Calculated properties

MgCdZn2O4 in P-42m; evGW0@r²SCAN; computed smallest direct gap: 2.541 eV